Simulation summary

Formula & Symmetry & System & Method & Remark & Transition level above valence band (+3/+2) [eV] & Transition level below conduction band (+3/+2) [eV] \\
\hline
Mg3CdTe4 & P-43m & Re on Mg's site, an ordered alloy & r2SCAN+rVV10 with HSE06 band edges & spin-orbit coupling matters here, and is left out; less sure for a partly filled d or f shell; a charge may not be stable; an unsure finite-size correction; the host's gap may be too narrow & 0.15 & 2.60 \\